First-principles data

We ran PBEsol on the (2 -1 1)-oriented surface of cubic NiAl (No. 221) (unreconstructed, vicinal to Al-ended (100), lowest-energy edge termination in PBEsol at midway chemical potentials, whose least coordinated atom is Al with 6 neighbours, stoichiometric) (remark: not checked against measurements) and found that its surface energy per unit area (chemical potentials midway between the pure elements' limits) is 2.17 J m-2.
When a C atom (bonded to H, 2 C and La; one of 12 alike) of intact adsorbed La(iPrCp)3 on α-cristobalite SiO$_2$(101) surface with 4.9 single silanol groups per nm² (at a coverage of 0.61/nm²) is calculated with r²SCAN ΔSCF on r²SCAN+rVV10 geometries (remark: not checked against measurements; less sure, as electrons probably drifted into a level that the hole pulls down), the core-level C 1s binding-energy shift (relative to C bonded to H, 2 C and La in gaseous La(iPrCp)3, 1.41, 1.42 and 2.85 Å from its heavy neighbours) is -0.46 eV and the final-state (screening) part of the C 1s shift (relative to C bonded to H, 2 C and La in gaseous La(iPrCp)3, 1.41, 1.42 and 2.85 Å from its heavy neighbours) is -0.57 eV.
When the gas-phase abstraction pathway from NbF$_5$ + SiH$_3$ to NbF$_4$ + SiH$_3$F is calculated with CCSD(T)//ωB97X-D3(BJ) (remark: the same calculation in ωB97M-V missed its lab check on transition metals' reaction enthalpies), the ΔH$_r$(T = 298 K) is -112.8 kJ mol⁻¹.
We ran harmonic transition-state theory on rev-vdW-DF2 on MoO$_2$Cl$_2$* → MoOCl$_2$* + O* on Mo(321) precovered with 10.8 O/nm² (in-plane cell area 1.11 nm²) (remark: this method missed its lab check on clean surfaces' barriers; the layer rearranges into a higher form than its reference, and a lower one may exist; an adsorbed state may be short-lived; the barrier may be far too high, as the path may not begin at the reactant's lowest pose; the saddle has no imaginary mode on a rigid slab; an earlier saddle may be higher; may be too fast, as any rise to the separated fragments isn't counted) and found that its log10 of the forward rate coefficient in s⁻¹ at 200 °C is 4.9, its log10 of the forward rate coefficient in s⁻¹ at 300 °C is 6.3 and its log10 of the forward rate coefficient in s⁻¹ at 400 °C is 7.3.
When an O atom (bonded to 1 In and 2 Zn; 2.88 Å from the defect) at interstitial H (charge -1; as H on metal; nearest metals Zn at 1.7 Å, In at 2.0 Å, Zn at 2.5 Å, Ga at 3.1 Å and Zn at 3.1 Å) in In-Ga-Zn oxide (amorphous, 1:1:2 metal atomic ratio) is calculated with LAK on r²SCAN geometries (remark: such values missed their lab check; a learned potential made the glass; usually not the lowest form at this charge; the sign means little, as η is near 1), the C_Q(¹⁷O) is -4.10 MHz.
When a P dopant on an O site in c-In$_2$O$_3$ (total magnetic moment 1 μB for q = +2 and 0 μB for q = +1) is calculated with DD-r²SCAN (remark: it has rearranged away from the named sites; one charge is never the lowest (negative U); the host also self-traps holes; such values missed their lab check), the photoluminescence linewidth at 0 K for recombination of a valence-band hole with the defect in charge state +1 is 0.42 eV.
We ran PBEsol on cluster of 4 W atoms on freestanding single-layer MoS$_2$ with one S vacancy per 16 top-layer S sites (lowest-energy isomer identified, without surface reaction) (remark: the same calculation in r2SCAN+rVV10 missed its lab check; each separated part has a vacancy of its own; rests on an intact structure that is metastable against reacting with the surface) and found that its energy gain per atom on clustering of isolated adatoms (positive if clustering is favorable) is 0.74 eV, its energy to remove one atom from the cluster as an isolated adatom is 1.39 eV and its dissociation energy into adsorbed 2-atom and 2-atom clusters is 1.56 eV.
We ran PBEsol + Kubo-Greenwood on randomly distributed O interstitials in cubic RuSi (No. 221) (6.1 defects per 100 lattice sites, static lattice, directionally averaged) (remark: not checked against measurements) and found that its ρ$_{res}$ is 154 μΩ cm and its specific residual resistivity of the defects ρ$_0$/c is 25 μΩ cm per % of sites.
When orthorhombic LiBaGe$_2$ (No. 62) (r2SCAN cell and atomic positions, with c > a > b) is calculated with HSE06 + Boltzmann transport with a constant relaxation time (remark: the same calculation in r2SCAN missed its lab check on Hall coefficients for a constant mean free path; the mean Hall coefficient's sign depends on the scattering that is assumed; so anisotropic that a polycrystal's value can lie far from the mean), the ordinary low-field Hall coefficient R$_H$ for B ∥ a at 295 K (negative for electrons) is 4.09 ×10⁻¹⁰ m³/C, the ordinary Hall effect (OHE) coefficient in a weak b-axis magnetic field at 295 K (negative for electrons) is 1.48 ×10⁻¹⁰ m³/C, the low-field ordinary Hall coefficient R$_H$ at 295 K for B ∥ c is 3.10 ×10⁻¹⁰ m³/C and the orientationally averaged weak-field ordinary Hall coefficient at 295 K is 2.89 ×10⁻¹⁰ m³/C.
We ran r²SCAN+rVV10 on Zn-Ti co-doped wurtzite GaN with 12.5% Zn and 12.5% Ti on the cation sites (0 GPa, Ga$_{36}$Zn$_6$Ti$_6$N$_{48}$ quasirandom supercell, single configuration) and found that its (Z*$_{11}$ + Z*$_{22}$)/2 of N, mean, with axis 3 along c is -2.72 e and its mean Z*$_∥$(N), parallel to c is -2.89 e.
We ran r²SCAN-D4//ωB97X-D3(BJ) on the gas-phase reaction HfCl4 + SiF(OSiH3)3 → HfCl3F + SiCl(OSiH3)3 (second reactant: a molecular model of a fluoride; surface modeled: silica) (remark: not checked against measurements; another of the model's groups binds in the highest saddle, which may lie too low) and found that its ΔH‡(298 K) relative to separated reactants on the singlet surface is 44.1 kJ mol⁻¹.
We ran r²SCAN+rVV10 on antipolar orthorhombic (Pbca) ZrO2 with Be on 3.12% of the cation sites and compensating vacancies on 1.56% of the O sites (stress-free, one quasi-random Zr31BeO63 cell) and found that its ECN(Be) is 3.0, its mean Be bond length is 1.569 Å, its ECN(Zr) is 6.7, its mean Zr bond length is 2.145 Å, its ECN(O) is 3.3 and its mean O bond length is 2.115 Å.
When [TiO(CH$_4$N$_2$O)(OH)$_2$(H$_2$O)$_2$] in aqueous solution (distorted octahedral, singlet, ligand bound by 1 carbonyl O; ligand, in any protonation state: urea) is calculated with B3LYP-D4/C-PCM with no outer waters, the bond length from Ti to the ligand's carbonyl O is 2.121 Å, the Ti–O$_{oxo}$ distance is 1.671 Å, the shortest Ti–OH bond length is 1.897 Å, the max. titanium–hydroxide bond length r(Ti–OH) is 1.912 Å, the r$_{min}$(Ti–O$_{water}$) is 2.274 Å and the longest Ti–OH2 bond length is 2.511 Å.
We ran r²SCAN on r²SCAN+rVV10 geometries on an F atom (bonded to Al of the surface; accepting an H bond from N) of reacted XeF2 (split into Xe (with no bond to the surface), F (with no bond to the surface) and F (on Al)) on NH$_2$-terminated AlN(0001) with NH$_3$ replacing NH$_2$ on one in four of the top Al atoms (at a coverage of 1.00/nm²) (remark: the slab has an unscreened polarization field; other products may be lower) and found that its ground-state QTAIM charge of F is -0.88 e, its Bader charge on F in the core-hole state, including the charge of the hole is -0.05 e and its Bader electron gain ΔN of the adsorbate in response to core ionization (overestimates the transferred charge) is 0.13.
When gaseous Y(EtCp)3⁻ (doublet, anion of: tris(ethylcyclopentadienyl)yttrium) is calculated with ωB97X-D3(BJ) (remark: more diffuse functions might bind the anion more), the Hirshfeld charge q(Y) is 0.39 e, the Hirshfeld charge on each ethylcyclopentadienyl ligand is -0.46 e, the Hirshfeld spin population ρ$_{spin}$(Y) is 0.57 and the Hirshfeld spin population on each ethylcyclopentadienyl ligand is 0.14.
When interstitial N paired with Ta substituting for Cu in cubic Cu (No. 225) (cell with 108 lattice sites, defect–defect distance 4.11 Å, 1 bridging host atom, N 6-fold coordinated to Cu) is calculated with RPBE on rescaled r²SCAN geometries (remark: not checked against measurements; may not be converged with the k-mesh), the E$_{bind}$ (> 0 attractive, < 0 repulsive) is 0.041 eV.
When the reaction Mo(CO)6 → Mo(CO)5* + CO* at a full inhibitor layer of butanal (bound by butanal → C4H7O* + ½ H2; 4.0 per nm²), less one molecule per cell, on bare W(110) surface (10 Pa gas pressure, 1.48 nm² cell) is calculated with transition-state theory on rev-vdW-DF2//r²SCAN+rVV10 (remark: not checked against measurements; an upper limit; with estimated vibrations), the log10 of the reaction probability at 250 °C is 0.0.
We ran r²SCAN+rVV10 on the reaction H2(g) → H* + H* (dissociative adsorption; H goes to the Ga adatom and H to the Ga rest atom) at an adatom and the nearest rest atom (bare Ga and bare Ga) on clean GaN(0001)-2×2 with Ga adatoms (1.05 nm² cell) and found that its r(H-Ga) of the shorter of the two newly formed bonds in the final state is 1.55 Å and its longer of the two new H-Ga bond distances in the product is 1.83 Å.
We ran r²SCAN+rVV10 on the etch step CH3F(g) → CH3 (on 1 O) + F (on 1 Sn) (CH3F breaking its C-F bond) on clean rutile-type SnO$_2$(110) (simulation cell of 1.29 nm²) (remark: sensitive to the slab's thickness) and found that its highest occupied level of the slab relative to the vacuum level before reaction is -7.83 eV, its lowest unoccupied orbital energy of the initial slab on the absolute vacuum scale is -6.43 eV and its difference in outward supercell dipole between the transition state and the starting surface (TS minus surface) is 0.66 e Å.
When the dissociation of an isolated MoClBr$_4$ molecule into MoClBr$_3$ and Br⁻ upon capture of a free electron is calculated with PBE0-D3(BJ)//ωB97X-D3(BJ) (remark: not checked against measurements), the 0 K thermochemical threshold energy is -2.00 eV.
We ran transition-state theory on ωB97M-V//r²SCAN+rVV10 on HfCl4 adsorbed on a full inhibitor layer of acetic acid (bound by AcOH + OH* → C2H3O2* + H2O; 4.1 per nm²) on amorphous TiO$_2$ with 4.1 OH per 100 Å² of surface (A = 1.46 nm² per cell) (remark: not checked against measurements; one patch of a glass that a learned potential made; with estimated vibrations) and found that its Arrhenius activation energy of molecular desorption at 250 °C is 1.26 eV.
When the reaction tBuCOOH → O2CtBu* + H* (by O-H scission; tBuCOOH = pivalic acid) on amorphous HfO$_2$ with 6.7 OH per 100 Å² of surface (A = 1.19 nm² per cell) is calculated with HSE06-D3(BJ)//r²SCAN+rVV10 (remark: not checked against measurements; one patch of a glass that a learned potential made; other bonds change too), the ΔE$_{rxn}$ (separated reactants → adsorbed products) is -1.72 eV.
When a pair of neutral As and Re atoms in vacuum (energies in the center-of-mass system, collision at zero impact parameter, lowest state found) is calculated with scalar-relativistic Hartree-Fock (remark: not checked against measurements; lacks spin-orbit coupling, which matters here), the distance of closest approach at 1 eV is 2.089 Å, the distance of closest approach at 3 eV is 1.917 Å, the distance of closest approach at 10 eV is 1.679 Å, the distance of closest approach at 30 eV is 1.439 Å, the distance of closest approach at 100 eV is 1.155 Å and the distance of closest approach at 300 eV is 0.906 Å.
When the first intermediate in the aqueous cleavage of the Si-O bond of Si(OSiH3)(OH)2-OSiH3 (a cluster model of SiO2) by water (helped by F⁻) (3 further explicit waters, etchant at 1 mol/L, associative path; at this point: adduct) is calculated with B3LYP-D4/C-PCM, the interatomic distance r(Si-O) for the bond to the departing group is 1.660 Å.